{"compound": "bare tungsten(110)", "system": "tetrakis(dimethylamido)hafnium adsorbed on a full inhibitor layer of pyrrole (bound by pyrrole → C4H4N* + ½ H2; 4.7 per nm²), cell footprint 1.48 nm²", "method": "r²SCAN+rVV10", "remark": "not checked against measurements", "molecular adsorption energy (negative if bound) [eV]": -1.12}
{"compound": "amorphous SiO2 surface with an OH density of 4.1 nm⁻²", "system": "tetrakis(ethylmethylamido)hafnium adsorbed on a full inhibitor layer of acetic acid (bound by AcOH + OH* → C2H3O2* + H2O; 3.4 per nm²), less one molecule per cell,, cell footprint 1.45 nm²", "method": "rev-vdW-DF2//r²SCAN+rVV10", "remark": "not checked against measurements; one patch of a glass that a learned potential made; the slab has a lower form", "molecular adsorption energy (negative if bound) [eV]": -0.80}
{"compound": "amorphous Ta2O5 with 4.7 OH per nm²", "system": "bis(ethylcyclopentadienyl)ruthenium adsorbed on a full inhibitor layer of bis(dimethylamino)dimethylsilane (bound by SiMe2(NMe2)2 + H* → SiC4H12N* + C2H7N; 3.1 per nm²), less one molecule per cell,, 1.27 nm² cell", "method": "HSE06-D3(BJ)//r²SCAN+rVV10", "remark": "not checked against measurements; one patch of a glass that a learned potential made; the slab has a lower form", "molecular adsorption energy (negative if bound) [eV]": -0.81}
{"compound": "amorphous Al2O3 with 7.2 OH per nm²", "system": "Mo(CO)6 adsorbed on a full inhibitor layer of hexafluoroacetylacetone (enol) (bound by Hhfac + OH* → C5HO2F6* + H2O; 2.7 per nm²), less one molecule per cell,, 1.11 nm² cell", "method": "ωB97M-V//r²SCAN+rVV10", "remark": "not checked against measurements; one patch of a glass that a learned potential made; the slab has a lower form", "molecular adsorption energy (negative if bound) [eV]": -0.59}
{"compound": "bare ruthenium(0001)", "system": "bis(ethylcyclopentadienyl)ruthenium adsorbed on a full inhibitor layer of 1,3-dimethylimidazol-2-ylidene (bound by IMe → C5H7N2* + ½ H2; 3.8 per nm²), less one molecule per cell,, cell footprint 1.57 nm²", "method": "r²SCAN+rVV10", "remark": "not checked against measurements", "molecular adsorption energy (negative if bound) [eV]": -1.02}
{"compound": "amorphous HfO2 surface with an OH density of 6.7 nm⁻²", "system": "H2 adsorbed on a full inhibitor layer of (dimethylamino)trimethylsilane (bound by SiMe3(NMe2) + H* → SiC3H9* + C2H7N; 2.5 per nm²), cell footprint 1.19 nm²", "method": "optB88-vdW//r²SCAN+rVV10", "remark": "r2SCAN+rVV10 missed its lab check on layers' densities and losses; one patch of a glass that a learned potential made", "molecular adsorption energy (negative if bound) [eV]": -0.17}
{"compound": "O-precovered Mo(110) (θ = 0.5 ML, threefold hollows, 2×1 structure)", "system": "(dimethylamino)trimethylsilane adsorbed, cell footprint 1.12 nm²", "method": "optB88-vdW//r²SCAN+rVV10", "remark": "not checked against measurements", "molecular adsorption energy (negative if bound) [eV]": -0.90}
{"compound": "a-Si3N4 with an areal density of 4.3 per nm² for NH2 and 4.3 per nm² for NH", "system": "tetrakis(dimethylamido)hafnium adsorbed on a full inhibitor layer of trichloro(propyl)silane (bound by Si(nPr)Cl3 + H* → SiC3H7Cl2* + HCl; 2.6 per nm²), less one molecule per cell,, cell footprint 1.16 nm²", "method": "HSE06-D3(BJ)//r²SCAN+rVV10", "remark": "not checked against measurements; a better pose may have been missed; one patch of a glass that a learned potential made; the slab has a lower form", "molecular adsorption energy (negative if bound) [eV]": -0.69}
{"compound": "bare copper(111)", "system": "H2 adsorbed on a full inhibitor layer of iodoethane (bound by EtI → C2H5* + I*; 2.7 per nm²), cell footprint 1.48 nm²", "method": "r²SCAN+rVV10", "remark": "this method missed its lab check on layers' densities and losses", "molecular adsorption energy (negative if bound) [eV]": -0.04}
{"compound": "bare platinum(111)", "system": "bis(cyclopentadienyl)ruthenium adsorbed, cell footprint 1.07 nm²", "method": "rev-vdW-DF2//r²SCAN+rVV10", "remark": "this method missed its lab check on desorption; crowded by its periodic images; its electronic state is in doubt; the adsorbed molecule has a nearly broken bond", "molecular adsorption energy (negative if bound) [eV]": -1.82}
{"compound": "amorphous Si2N2O (1.7 NH2/nm², 3.4 OH/nm², 3.4 NH/nm²)", "system": "MoO2Cl2 adsorbed on a full inhibitor layer of (dimethylamino)trimethylsilane (bound by SiMe3(NMe2) + H* → SiC3H9* + C2H7N; 2.5 per nm²), cell footprint 1.18 nm²", "method": "r²SCAN+rVV10", "remark": "not checked against measurements; one patch of a glass that a learned potential made; the slab has a lower form", "molecular adsorption energy (negative if bound) [eV]": -0.47}
{"compound": "TiN (100), bare", "system": "MoO2Cl2 adsorbed on a full inhibitor layer of thiophene (bound by thiophene → C4H3S* + ½ H2; 3.9 per nm²), less one molecule per cell,, cell footprint 1.78 nm²", "method": "rev-vdW-DF2//r²SCAN+rVV10", "remark": "not checked against measurements; its electronic state is in doubt", "molecular adsorption energy (negative if bound) [eV]": -3.69}
{"compound": "amorphous TiO2 surface with an OH density of 4.1 nm⁻²", "system": "(1-ethyl-1,4-cyclohexadiene)(ethylbenzene)ruthenium adsorbed, cell footprint 1.46 nm²", "method": "optB88-vdW//r²SCAN+rVV10", "remark": "not checked against measurements; crowded by its periodic images; one patch of a glass that a learned potential made", "molecular adsorption energy (negative if bound) [eV]": -1.63}
{"compound": "bare Co(0001)", "system": "HfCl4 adsorbed on a full inhibitor layer of butanethiol (bound by BuSH → C4H9S* + ½ H2; 6.1 per nm²), less one molecule per cell,, 1.47 nm² cell", "method": "rev-vdW-DF2//r²SCAN+rVV10", "remark": "not checked against measurements", "molecular adsorption energy (negative if bound) [eV]": -0.38}
{"compound": "hydroxylated m-ZrO2(-111) slab carrying 4.5 bridging OH per nm²", "system": "MoCl5 adsorbed on a full inhibitor layer of aniline (bound by aniline + OH* → C6H6N* + H2O; 2.3 per nm²), cell footprint 1.33 nm²", "method": "optB88-vdW//r²SCAN+rVV10", "remark": "not checked against measurements", "molecular adsorption energy (negative if bound) [eV]": -1.85}
{"compound": "pristine Ge(100) with tilted dimers in a p(2×2) arrangement", "system": "GeH4 adsorbed, cell footprint 1.28 nm²", "method": "optB88-vdW//r²SCAN+rVV10", "remark": "not checked against measurements", "molecular adsorption energy (negative if bound) [eV]": -0.35}